First-principles data

| crystal | symmetry | system | method | result |
|---|---|---|---|---|
| Pt6ZnSn | #123 | - | PET-OMat-S (machine-learned potential) | lowest optical phonon at the zone centre (negative if imaginary) 44.53 cm⁻¹ |
| Na4Au2SbAs | #38 | biaxially strained by +1.5% in the (100) plane | PBE | longest distance from Au to its first shell of neighbours 2.954 Å; strain normal to the (100) plane -1.131 % |